At the r2SCAN+U level, NiCoMnF₆ [P4₂nm, #102] (at 300 K) shows a frequency below which heat is carried (50%) of 76 cm-1 and a frequency below which heat is carried (90%) of 200 cm-1.
At the DFT (r2SCAN) level, RbNa₂BO₃ [Pmmn, #59] (at 300 K) shows a frequency below which heat is carried (50%) of 56 cm-1 and a frequency below which heat is carried (90%) of 204 cm-1.
At the r2SCAN+rVV10 level, germanium monoxide [Pmn2₁, #31] (at 600 K) shows a frequency below which heat is carried (50%) of 58 cm-1 and a frequency below which heat is carried (90%) of 187 cm-1.
At the DFT (r2SCAN) level, Cu₂MnGaSe₄ [I4̄2m, #121] (at 300 K) shows a frequency below which heat is carried (50%) of 33 cm-1 and a frequency below which heat is carried (90%) of 82 cm-1.
At the DFT (r2SCAN) level, Ge₃O₄ [P4₂/mbc, #135] (at 600 K) shows a frequency below which heat is carried (50%) of 52 cm-1 and a frequency below which heat is carried (90%) of 211 cm-1.
At the DFT (r2SCAN) level, kyawthuite (bismuth antimonate) (at 600 K) shows a frequency below which heat is carried (50%) of 56 cm-1 and a frequency below which heat is carried (90%) of 248 cm-1.
At the DFT (r2SCAN) level, BaGaGeH [P3m1, #156] (at 600 K) shows a frequency below which heat is carried (50%) of 62 cm-1 and a frequency below which heat is carried (90%) of 121 cm-1.
At the DFT (r2SCAN) level, ScNbPd₂Sn₂ [Pmn2₁, #31] (at 600 K) shows a frequency below which heat is carried (50%) of 52 cm-1 and a frequency below which heat is carried (90%) of 101 cm-1.
According to DFT (r2SCAN), BaSr2In6O12 [P-6] (at 600 K) has a frequency below which heat is carried (50%) of 57 cm-1 and a frequency below which heat is carried (90%) of 168 cm-1.
At the r2SCAN+rVV10 level, AgIn4AlSe8 [P-42m] (at 300 K) shows a frequency below which heat is carried (50%) of 30 cm-1 and a frequency below which heat is carried (90%) of 64 cm-1.
According to DFT (r2SCAN), Ba₄HfO₆ [R3̄c, #167] (at 600 K) has a frequency below which heat is carried (50%) of 46 cm-1 and a frequency below which heat is carried (90%) of 200 cm-1.
According to DFT (r2SCAN), GaF3 [R-3c] (at 300 K) has a frequency below which heat is carried (50%) of 82 cm-1 and a frequency below which heat is carried (90%) of 218 cm-1.
At the DFT (r2SCAN) level, low-barium disilicate (at 300 K) shows a frequency below which heat is carried (50%) of 76 cm-1 and a frequency below which heat is carried (90%) of 474 cm-1.
At the DFT (r2SCAN) level, CaAsP [Pm, #6] (at 600 K) shows a frequency below which heat is carried (50%) of 60 cm-1 and a frequency below which heat is carried (90%) of 144 cm-1.
At the DFT (r2SCAN) level, MoFeGe [F4̄3m, #216] (at 600 K) shows a frequency below which heat is carried (50%) of 130 cm-1 and a frequency below which heat is carried (90%) of 224 cm-1.
At the DFT (r2SCAN) level, strontium mononitride [C2/m, #12] (at 300 K) shows a frequency below which heat is carried (50%) of 54 cm-1 and a frequency below which heat is carried (90%) of 132 cm-1.